formula  system  functional  remark  result
gas-phase dissociative electron attachment e⁻ + Sn(allyl)Cl3 → Sn(allyl)Cl2⁻ + Cl  -  PBE0-D3(BJ)//ωB97X-D3(BJ)  not checked against measurements  thermochemical reaction threshold ΔE(0 K) 0.44 eV
the sublimation 1/2 Ga2(dmae)2Cl4(s) → GaC4Cl2H10NO(g)  molecular crystal, space group P21/c, 2 formula units per primitive cell  PBE0-D4//rev-vdW-DF2  the same calculation in rev-vdW-DF2 missed its lab check on differences between like compounds  static energy of sublimation ΔE_sub, phonons and molecular vibrations excluded 141.9 kJ mol⁻¹; enthalpy of sublimation at 298 K 135.5 kJ mol⁻¹
4H-SiC  Cr dopant on a Si site (Cr_Si), 4H polytype, hexagonal (h) Si site, neutral, 2 unpaired electrons, 1e20 defects/cm³, 300 K, relaxation-time approximation  PBEsol (partly with r2SCAN force constants) + T-matrix and Boltzmann transport  the same calculation in r2SCAN missed its lab check; leaves out scattering by the defect's spin or reorientation; from a small supercell, whose images affect the defect strongly  frequency below which phonons contribute 50% of κL 3.4 THz; phonon mean free path Λ corresponding to a normalized cumulative thermal conductivity of 50% 1000 nm
a-SiBCN containing 8 at.% H (Si28B24N54C8H10 cell)  reaction B-C + NH3 → B-NH2 + H-C of one molecule with one B-C bond, at one 1.55 Å bond picked as typical, with the attacked B bonded to 2 N and 1 C, and the leaving C to 2 B and 2 Si at angles of 99°, 111° and 118° to the bond  r2SCAN on r2SCAN+rVV10 geometries  not checked against measurements; the glass is a bond-switching model; other bonds change too; this glass's gap and easiest reactions may be those of defects  reactant complex energy with respect to the isolated molecule and the empty glass -1.02 eV